When Al<sub>2</sub>InP<sub>3</sub> [Pmm2] (+3% strain applied along the [010] axis) is calculated with r²SCAN, the lattice parameter a is 3.962 Å, the cell length b is 12.27 Å, the lattice constant c is 5.520 Å, the calculated density is 3.239 g/cm³, the mean NN distance is 2.409 Å and the smallest first-neighbour distance of phosphorus is 2.369 Å.